1. V11ReSi4 (I-42m, no. 121), spin-orbit: if heavy: Eliashberg theory (on r2SCAN's linear response, with PBEsol's spin-orbit correction) isotropic Eliashberg Tc 20.4 K, anisotropic Eliashberg Tc (r2SCAN, with any spin-orbit correction) 22.3 K, electron-phonon coupling constant λ 1.06, logarithmic average phonon frequency ω_log in r2SCAN, including any spin-orbit correction 26.3 meV, r2SCAN electronic specific heat coefficient γ, including any spin-orbit correction 101.77 mJ/(mol K²), r2SCAN London penetration depth λL in the clean limit, including any SOC correction 107 nm
2. La3Cu9Zn2 (Immm, no. 71): isotropic Eliashberg theory in r2SCAN isotropic Eliashberg Tc 0.9 K
3. VSi2 (vanadium disilicide) (Fddd, no. 70), spin-orbit: if heavy: isotropic Eliashberg theory in r2SCAN isotropic Eliashberg Tc 0.0 K
4. ordered Ta0.5Nb0.5C (R-3m, no. 166): isotropic Eliashberg theory in r2SCAN isotropic Eliashberg Tc 12.6 K
5. Hf3TiTe2 (P4mm), spin-orbit: if heavy: Eliashberg theory (on r2SCAN's linear response, with PBEsol's spin-orbit correction) isotropic Eliashberg Tc 0.0 K, anisotropic Eliashberg Tc (r2SCAN, with any spin-orbit correction) 0.0 K, electron-phonon coupling constant λ 0.32, logarithmic average phonon frequency ω_log in r2SCAN, including any spin-orbit correction 14.0 meV, r2SCAN electronic specific heat coefficient γ, including any spin-orbit correction 9.77 mJ/(mol K²), r2SCAN λ⟨ω²⟩ with spin-orbit correction where applied 98 meV²
6. Mo2Re (P-3m1, no. 164), spin-orbit: if heavy: Eliashberg theory (on r2SCAN's linear response, with PBEsol's spin-orbit correction) isotropic Eliashberg Tc 13.7 K, anisotropic Eliashberg Tc (r2SCAN, with any spin-orbit correction) 14.1 K, electron-phonon coupling constant λ 1.07, logarithmic average phonon frequency ω_log in r2SCAN, including any spin-orbit correction 17.5 meV, r2SCAN electronic specific heat coefficient γ, including any spin-orbit correction 11.85 mJ/(mol K²), r2SCAN London penetration depth λL in the clean limit, including any SOC correction 33 nm [observed: Mo2Re (phase not stated): superconducting temperature = 10.8 K]
7. YSc2Se3 (P-3m1, no. 164): isotropic Eliashberg theory in PBEsol isotropic Eliashberg Tc 6.0 K
8. Sc5S4Cl2 (P3m1, no. 156): isotropic Eliashberg theory in r2SCAN isotropic Eliashberg Tc 6.1 K